Simulation summary

Task: estimate the PBEsol result for the band of the symmetric C-H stretch of CH3 bonded to Si (2 modes per cell) at the reacting site before the step O-H* + SiMe3(NMe2) → O-SiMe3* + HNMe2 on α-cristobalite SiO2(101) with 2.4 OSiMe3 and 2.4 OH per nm² (1.6 nm² cell) (remark: one of several forms of this termination).
Answer: average length of the stretching bonds 1.104 Å